Simulation summary

With PBE0@PBE, we obtain for HgZnS2 [P3m1] (-0.8% biaxial strain in the (0001) plane) a calculated band gap of 1.92 eV.
With PBEsol, we obtain for a sheet of GeSnSe4 a calculated band gap of 0.23 eV.
Calculations on InAlO3 [R32, no. 155] (under biaxial strain of -4.5% in the (0001) plane) with HSE06@PBE yield a calculated band gap of 4.67 eV.
Calculations on SnSiO4 [P21, no. 4] with PBE yield a calculated band gap of 3.03 eV.